Ta1 Ti1(100) slab (P4/nmm, tetragonal), 4.9 Å slab / DFT-LDA (remark: doubtful: it includes the strain energy of another functional's geometry) / surface energy: 2.2 J/m²